First-principles data

Q: What does rev-vdW-DF2 give for HfCp(NMe2)3 on bare Rh(111) (undissociated, 1.01 molecules/nm²) (remark: partly dissociated, with a bond stretched by over 18%)?
A: The shortest bond from adsorbate Hf to surface Rh is 2.62 Å.